{"formula": "Cd4ZnTe5", "sg": "Imm2, no. 44", "case": "(100) surface plane, 6.9 Å film", "xc": "PET-OMat-S (machine-learned potential)", "surface energy σ [J/m^2]": 0.2}
{"formula": "TiSiC2", "sg": "P3m1, no. 156", "case": "C_Si⁰ center, 36-atom cell", "xc": "mBJ", "calculated largest gap near EF [eV]": 1.229, "calculated energy gap between occupied and unoccupied states [eV]": 1.229}
{"formula": "orthorhombic GeS", "sg": "Pnma, no. 62", "case": "2D slab, 3 layers", "xc": "rev-vdW-DF2", "cleavage energy [J/m^2]": 0.5}
{"formula": "BiSbSTe2", "sg": "P1, no. 1", "case": "V_Sb⁰ center (next to 1 S and 5 Te), 30-atom cell", "xc": "DFT (LDA)", "calculated largest gap near EF [eV]": 0.251, "calculated energy gap between occupied and unoccupied states [eV]": 0.000}